Calculated properties

In the lab, CaSiO3 (P-1) shows a formation enthalpy of -378.6 kcal/mol (β (wollastonite), 298 K). breyite (CaSiO₃) was studied in HSE06 hybrid DFT, where its formation energy equals -3.1 eV per atom.

A S_N center in Mo₃Ni₂N [No. 213] (sublattice concentration 1/4) was studied in DFT-LDA (remark: doubtful: it includes the strain energy of another functional's geometry), where its substitution energy equals 3.3 eV.